DFT results

When an O atom (bonded to 2 Ga and 1 Zn; 2.55 Å from the defect) at an O vacancy holding one H (charge +1; as H on metal; the missing O was bonded to 2 In, 1 Ga and 1 Zn; nearest metals In at 2.0 Å, Zn at 2.2 Å, In at 2.8 Å, Ga at 3.3 Å and Ga at 3.5 Å) in melt-quenched amorphous InGaZnO$_4$ (quench rate 270 K/ps) is calculated with LAK on r2SCAN geometries (remark: such values missed their lab check; a learned potential made the glass; includes a lasting rearrangement of the glass), the NQCC C_Q for ¹⁷O is 4.48 MHz.